Al3Ta film grown by thermal ALD from successive TaCl5, AlI3 and H2 exposures, in that order, on Al-terminated Al3Ta(110), doses: 10 Pa for 2 s then 100 Pa for 10 s then 100 Pa for 10 s, with 5 s purges by a mean-field microkinetic model on rev-vdW-DF2 (worse than guessing on published processes) (remark: this model missed its lab check; saturation is unsure, as dense layers rebuild the surface; no growth of Al3Ta; that may be false, as this functional puts deposition too far uphill) => net Al growth per cycle (300 °C) 0.00 atoms/nm², net Ta growth per cycle (300 °C) 0.00 atoms/nm², net Al growth per cycle (400 °C) 0.00 atoms/nm², net Ta growth per cycle (400 °C) 0.00 atoms/nm²